Calculated properties

orthorhombic O<sub>5</sub>STi (Pnma), uniaxial [010] strain of +2%
functional: BLYP
calculated E<sub>g</sub>: 2.20 eV

rhombohedral InO<sub>3</sub>Sc (R3c)
functional: HSE06
calculated E<sub>g</sub>: 4.19 eV

aluminium nitride, free-standing 2D crystal
functional: PBE
calculated E<sub>g</sub>: 2.90 eV

hexagonal AlB<sub>2</sub>P<sub>3</sub> (P-6m2)
functional: r2SCAN+D4
calculated E<sub>g</sub>: 0.00 eV